| crystal | space group | theory | remark | direct absorption edge (α = 1 μm⁻¹) [eV] | theoretical absorption onset energy minus bandgap [eV] | direct absorption edge (α = 10 μm⁻¹) [eV] | absorption coefficient at 589 nm from direct transitions [per μm] | ideal solar cell efficiency for a 0.5 μm thick absorber with direct absorption only [%] |
|---|---|---|---|---|---|---|---|---|
| Na₄Co₇(PO₄)₆ | No. 8 | r2SCAN+U shifted to the HSE06 gap | - | 4.93 | 0.82 | 6.24 | 0.00 | 0.0 |
| Rb2KSbS4 | I-42m | r2SCAN+rVV10 shifted to the HSE06 gap | - | 3.60 | 0.23 | 3.83 | 0.00 | 0.9 |
| CaSbF₅ | No. 15 | r2SCAN shifted to the HSE06 gap | - | 4.04 | 0.00 | 4.19 | 0.00 | 0.0 |
| Mg₂InVN₄ | No. 31 | r2SCAN shifted to the HSE06 gap | - | 3.74 | 0.22 | 3.90 | 0.00 | 0.5 |
| Rb₃CeAc₃O₈ | No. 166 | r2SCAN shifted to the HSE06 gap+SOC | - | 4.33 | 0.50 | 5.18 | 0.00 | 0.0 |
| C₂₀H₁₄CuO₁₀ | No. 2 | r2SCAN+rVV10 shifted to the HSE06 gap | - | 3.90 | 0.51 | 4.49 | 0.00 | 0.1 |
| Ba₂SrMoO₆ | No. 87 | r2SCAN shifted to the HSE06 gap | - | 3.93 | 0.31 | 4.14 | 0.00 | 0.2 |
| (N₂H₆)(BF₄)₂ | No. 2 | r2SCAN+rVV10 shifted to the HSE06 gap | - | 10.63 | 0.20 | 11.25 | 0.00 | 0.0 |
| TlInSiF₆ | No. 156 | r2SCAN shifted to the HSE06 gap | - | 5.04 | 0.05 | 5.15 | 0.00 | 0.0 |
| KLi₂SiF₈ | No. 2 | r2SCAN shifted to the HSE06 gap | - | 4.47 | 0.17 | 5.38 | 0.00 | 0.0 |
| TmCuS₂ | No. 62 | r2SCAN shifted to the HSE06 gap | 4f levels left out | 3.00 | 0.32 | 3.40 | 0.00 | 4.1 |
| C₁₁H₁₂Cl₃N₂O₂PS | No. 2 | r2SCAN+rVV10 shifted to the HSE06 gap | - | 4.29 | 0.03 | 4.30 | 0.00 | 0.0 |
| TlH2SCl | Pmma | r2SCAN+rVV10 shifted to the HSE06 gap | - | 3.71 | 0.09 | 4.48 | 0.00 | 0.5 |
| C₁₂H₁₂CuN₂O₈ | No. 2 | r2SCAN+rVV10 shifted to the HSE06 gap | - | 4.93 | 0.87 | 5.74 | 0.00 | 0.0 |
| O | No. 69 | r2SCAN+rVV10 shifted to the HSE06 gap | - | 4.42 | 0.03 | 4.76 | 0.00 | 0.0 |
| Rb₈OBr₃Cl₃ | No. 166 | r2SCAN+rVV10 shifted to the HSE06 gap | - | 2.93 | 0.09 | 6.23 | 0.00 | 4.6 |
| RbLiBi₂Mo₄O₁₆ | No. 15 | r2SCAN shifted to the HSE06 gap | - | 3.97 | 0.01 | 4.00 | 0.00 | 0.0 |
| MoBr₂Cl | No. 59 | r2SCAN+U+rVV10 shifted to the HSE06 gap | - | 3.27 | 0.12 | 3.50 | 0.00 | 2.4 |
| Li₃LuS₃ | No. 148 | r2SCAN shifted to the HSE06 gap | - | 4.54 | 0.40 | 4.83 | 0.00 | 0.0 |
| C10H12N2O10Zn2 | P21/c | r2SCAN+rVV10 shifted to the HSE06 gap | - | 4.62 | 0.17 | 5.53 | 0.00 | 0.0 |
| gamma-UO₃ | No. 141 | r2SCAN shifted to the HSE06 gap+SOC | - | 3.56 | 0.17 | 4.09 | 0.00 | 1.1 |
| MnHC₂O₃ | No. 14 | r2SCAN shifted to the HSE06 gap | - | 2.89 | 0.03 | 3.30 | 0.00 | 5.7 |
| K₂CrH₅ | No. 123 | r2SCAN shifted to the HSE06 gap | - | 4.61 | 0.46 | 5.40 | 0.00 | 0.0 |
| TlBaPS₄ | No. 11 | r2SCAN+rVV10 shifted to the HSE06 gap | - | 3.58 | 0.58 | 4.04 | 0.00 | 1.3 |